Formula, Case, Method, Remark, Result
shorted FeCAP made of (001)-oriented Pca21 Hf0.5Zr0.5O2 and Mo(110) electrodes, "8 cation planes thick, ordered alloy, bcc Mo strained to fit the film, abrupt single-domain model, polarization counted from cubic fluorite, with 1 O added for each outermost cation at its top interface, polarized toward the top interface", TASK on r2SCAN+rVV10 geometries, not checked against measurements, Ez in the film (+z along the out-of-plane polarization) 0.0 MV/cm
a shorted capacitor of polar (Pca21) Hf0.5Zr0.5O2 (001) between NbN(110) electrodes, "8 cation planes thick, ordered alloy, rock-salt NbN strained to fit the film, abrupt single-domain model, polarization counted from cubic fluorite", RPBE on r2SCAN+rVV10 geometries, not checked against measurements, Ez in the film (+z along the out-of-plane polarization) -7.0 MV/cm
Cr(001)/P4mm-PbTiO3(001)/Cr(001) junction in short circuit, "17 cation layers, PbO-terminated, bcc Cr strained to match the film, abrupt interfaces, single domain", LDA on r2SCAN+rVV10 geometries, "not checked against measurements; carriers spilled into the film in r2SCAN+rVV10, so barriers and fields reflect a pinned band edge, not the interface", Ez in the film (+z along the out-of-plane polarization) 0.5 MV/cm
Pd(001)/P4mm-PbTiO3(001)/Pd(001) junction in short circuit, "17 cation planes thick, ending in TiO2, fcc Pd strained to fit the film, abrupt single-domain model", RPBE on r2SCAN+rVV10 geometries, "not checked against measurements; carriers spilled into the film in r2SCAN+rVV10, so barriers and fields reflect a pinned band edge, not the interface", Ez in the film (+z along the out-of-plane polarization) -3.1 MV/cm
W(110)/m-Hf0.5Zr0.5O2(001) (P21/c)/W(110) capacitor under short-circuit boundary conditions, "8 cation planes thick, ordered alloy, clamped to the polar phase's lattice, twofold axis a along the polar phase's long axis, bcc W strained to fit the film, abrupt single-domain model", PBEsol on r2SCAN+rVV10 geometries, not checked against measurements, electric field across the film thickness (magnitude) 0.0 MV/cm
short-circuited SrRuO3/BaTiO3/SrRuO3 (001) capacitor with a tetragonal P4mm film and RuO2-terminated electrodes, "tFE = 25 cation layers, BaO-terminated, cubic perovskite SrRuO3 strained to the FE lattice, sharp interfaces, single domain", RPBE on r2SCAN+rVV10 geometries, "not checked against measurements; sensitive to spin; a band edge is near the Fermi level in r2SCAN+rVV10, so carriers may spill into the film", Ez in the film (+z along the out-of-plane polarization) -1.7 MV/cm
a shorted capacitor of polar (Pca21) Hf0.5Zr0.5O2 (111) between Ru(0001) electrodes, "6 cation planes thick, ordered alloy, at +2% biaxial strain, hcp Ru strained to fit the film, abrupt single-domain model, polarization counted from cubic fluorite", RPBE on r2SCAN+rVV10 geometries, not checked against measurements, Ez in the film (+z along the out-of-plane polarization) 1.1 MV/cm
(001)-oriented polar orthorhombic HfO2 (space group Pca2_1) between short-circuited oxygen-terminated RuO2(100) electrodes, "8 cation planes thick, rutile RuO2 strained to fit the film, abrupt single-domain model, polarization counted from cubic fluorite", r2SCAN+rVV10, not checked against measurements; an electrode reconstructed; sensitive to spin, Ez in the film (+z along the out-of-plane polarization) -9.7 MV/cm
a shorted capacitor of tetragonal (P4mm) PbTiO3 (001) between TiN(001) electrodes, "16 cation planes thick, ending in TiO2 below and PbO above, rock-salt TiN strained to fit the film, abrupt single-domain model, polarized toward the top interface", RPBE on r2SCAN+rVV10 geometries, "not checked against measurements; the electrode is strained by up to 8.1%; sensitive to the k-mesh; carriers spilled into the film in r2SCAN+rVV10, so barriers and fields reflect a pinned band edge, not the interface", Ez in the film (+z along the out-of-plane polarization) -0.6 MV/cm
(001)-oriented polar orthorhombic Hf0.5Zr0.5O2 (space group Pca2_1) between short-circuited boron-terminated ZrB2(0001) electrodes, "film thickness 8 cation planes, chemically ordered alloy, AlB2-structured ZrB2 strained in-plane to match the film, atomically sharp interfaces, single-domain state, P measured from cubic fluorite", LDA on r2SCAN+rVV10 geometries, not checked against measurements, Ez in the film (+z along the out-of-plane polarization) 2.0 MV/cm
a shorted capacitor of tetragonal (P42/nmc) Hf0.5Zr0.5O2 (100) between Ti-ended TiN(111) electrodes, "8 cation planes thick, ordered alloy, clamped to the polar phase's lattice, pseudocubic indices, fourfold axis in the plane along the polar phase's long axis, rock-salt TiN strained to fit the film, abrupt single-domain model", LDA on r2SCAN+rVV10 geometries, not checked against measurements, electric field across the film thickness (magnitude) 0.0 MV/cm
(001)-oriented polar orthorhombic HfO2 (space group Pca2_1) between short-circuited titanium-terminated TiN(111) electrodes, "6 cation layers thick, TiN (NaCl structure) strained to the film's in-plane lattice, single-domain state, abrupt interfaces, polarization zero at cubic fluorite", LDA on r2SCAN+rVV10 geometries, not checked against measurements; the film is so thin that its interfaces distort its middle, Ez in the film (+z along the out-of-plane polarization) 0.8 MV/cm
metal-ferroelectric-metal stack of (111)-oriented Pca2_1 HfO2 and Al(111) electrodes at zero bias, "thickness 6 cation planes, fcc-Al strained in plane to the ferroelectric, atomically sharp interfaces, monodomain, polarization with respect to the cubic fluorite phase", PBEsol on r2SCAN+rVV10 geometries, not checked against measurements, Ez in the film (+z along the out-of-plane polarization) 1.1 MV/cm
metal-ferroelectric-metal stack of (001)-oriented Pca2_1 Hf0.5Zr0.5O2 and Ni(001) electrodes at zero bias, "8-cation-layer film, cation-ordered, fcc Ni electrodes strained to the film's lattice, monodomain, sharp interfaces, polarization referenced to the cubic fluorite phase", RPBE on r2SCAN+rVV10 geometries, not checked against measurements, Ez in the film (+z along the out-of-plane polarization) 1.0 MV/cm
wurtzite-phase AlN (0001) layer between two grounded Al-terminated CoAl (001) contacts, "single-domain film of 8 cation layers, abrupt interfaces, CsCl-type CoAl coherently strained to the film", RPBE on r2SCAN+rVV10 geometries, not checked against measurements, Ez in the film (+z along the out-of-plane polarization) 6.1 MV/cm
a shorted capacitor of wurtzite Al0.67Sc0.33N (0001) between Pt(111) electrodes, "8 cation planes thick, ordered alloy with zigzag chains of the rarer cation, fcc Pt strained to fit the film, abrupt single-domain model, with Si in place of all the outermost cations at its top interface, polarized away from the top interface", TASK on r2SCAN+rVV10 geometries, not checked against measurements, Ez in the film (+z along the out-of-plane polarization) 2.2 MV/cm
wurtzite-phase Al0.67Sc0.33N (0001) layer between two grounded C-terminated TaC (111) contacts, "8 cation layers, ordered alloy whose minority cations form zigzag chains, rocksalt TaC pseudomorphic to the film, single ferroelectric domain, abrupt junctions", RPBE on r2SCAN+rVV10 geometries, not checked against measurements, Ez in the film (+z along the out-of-plane polarization) 2.1 MV/cm
a shorted capacitor of tetragonal (P4mm) KNbO3 (001) between Al(001) electrodes, "16 cation planes thick, ending in NbO2 below and KO above, fcc Al strained to fit the film, abrupt single-domain model, polarized toward the top interface", PBEsol on r2SCAN+rVV10 geometries, "not checked against measurements; an electrode reconstructed; sensitive to the k-mesh; carriers spilled into the film in r2SCAN+rVV10, so barriers and fields reflect a pinned band edge, not the interface", Ez in the film (+z along the out-of-plane polarization) 0.3 MV/cm
shorted capacitor of polar (Pca21) Hf0.5Zr0.5O2 (001) on W(110) and under Mo(110), "8 cation planes thick, ordered alloy, bcc W and bcc Mo strained to fit the film, abrupt single-domain model, polarization counted from cubic fluorite, polarized toward the top interface", RPBE on r2SCAN+rVV10 geometries, not checked against measurements, Ez in the film (+z along the out-of-plane polarization) -0.6 MV/cm
a shorted capacitor of wurtzite GaN (0001) between Pd(111) electrodes, "8 cation planes thick, fcc Pd strained to fit the film, abrupt single-domain model", self-consistent HSE06 on r2SCAN+rVV10 geometries, not checked against measurements; a hybrid is unreliable in the metal, Ez in the film (+z along the out-of-plane polarization) -1.2 MV/cm
a shorted capacitor of wurtzite Al0.67Sc0.33N (0001) between Ru-ended RuAl(001) electrodes, "8 cation planes thick, ordered alloy with zigzag chains of the rarer cation, CsCl-type RuAl strained to fit the film, abrupt single-domain model", LDA on r2SCAN+rVV10 geometries, not checked against measurements; the electrode is strained by up to 5.5%, Ez in the film (+z along the out-of-plane polarization) -3.3 MV/cm
(001)-oriented polar orthorhombic Hf0.5Zr0.5O2 (space group Pca2_1) between short-circuited hafnium-terminated HfN(111) electrodes, "thickness: 8 cation planes, alloy: ordered, electrodes: HfN (B1) strained to the film, model: abrupt single-domain, P reference: cubic fluorite", TASK on r2SCAN+rVV10 geometries, not checked against measurements; the electrode is strained by up to 5.3%; the film became distorted at an interface, Ez in the film (+z along the out-of-plane polarization) -2.2 MV/cm
a shorted capacitor of wurtzite Ga0.67Sc0.33N (0001) between Nb-ended NbN(111) electrodes, "8 cation planes thick, ordered alloy with zigzag chains of the rarer cation, rock-salt NbN strained to fit the film, abrupt single-domain model", PBEsol on r2SCAN+rVV10 geometries, not checked against measurements; the electrode is strained by up to 6.2%, Ez in the film (+z along the out-of-plane polarization) -1.0 MV/cm
a shorted capacitor of tetragonal (P4mm) BaTiO3 (001) between Ir(001) electrodes, "16 cation planes thick, ending in TiO2 below and BaO above, fcc Ir strained to fit the film, abrupt single-domain model, polarized away from the top interface", TASK on r2SCAN+rVV10 geometries, "not checked against measurements; carriers spilled into the film in r2SCAN+rVV10, so barriers and fields reflect a pinned band edge, not the interface", Ez in the film (+z along the out-of-plane polarization) -0.5 MV/cm